Q: What does DFT (PBEsol) give for magnesium cadmium zinc selenide (Mg$_2$CdZn$_3$Se$_6$) (P3m1, No. 156) ((11-20) biaxial strain, ε = +1%)?
A: The hole mass (harmonic mean over directions) is 0.377 m_e, the energy relative to the unstrained cell is 1.244 meV/atom and the mean in-plane stress, positive in tension is 0.900 GPa.

Task: estimate the DFT (PBE) result for Zr3GeO8 (Pmmm) (+3% uniaxial strain along [010]).
Answer: hole mass (harmonic mean over directions) 2.257 m_e, energy relative to the unstrained cell 10.10 meV/atom and uniaxial stress, positive in tension 8.852 GPa